First-principles data

crystal & system & functional & remark & enthalpy at 298 K relative to the separated reactants [kJ/mol] \\
\hline
post-reactive complex for Ga(CH3)3 + BCl3 → Ga(CH3)2Cl + BCl2CH3 (ligand exchange, gas phase) & singlet & r2SCAN-D4//ωB97X-D3(BJ) & not checked against measurements & -131.1 \\